Simulation summary

According to transition-state theory on optB88-vdW//r2SCAN+rVV10 (no better than guessing on published processes), the initial uptake of HfCl4 after the inhibitor bis(dimethylamino)dimethylsilane (100 Pa; a full layer wherever it stays) on clean platinum (111) versus OH-terminated amorphous SiO₂ (4.1 OH/nm²) (precursor supplied at 10 Pa) (remark: r2SCAN+rVV10 missed its lab check on sticking probabilities; first steps on ideal surfaces, not a film's selectivity; one patch of a glass that a learned potential made; the slab has a lower form; this approach missed its lab check on selectivity; uptake on Pt(111) may be too high; uptake on SiO2 is rough) has a log10 of the relative uptake rate on Pt(111) versus SiO₂ at 150 °C of 0.0, a log10 of the relative uptake rate on Pt(111) versus SiO₂ at 250 °C of 0.4 and a log10 of the relative uptake rate on Pt(111) versus SiO₂ at 350 °C of 0.9.